Computed values

Crystal	Space group	Case	Functional	Remark	Largest spin moment on one atom [μB]
monoclinic MnPS₃	C2/m	nanosheet, 1 monolayer	DFT (LDA)	not the ground state	4.196
Fe2CoNi	P4/mmm	(110) surface, 8.1 Å film	DFT-PBEsol	-	2.896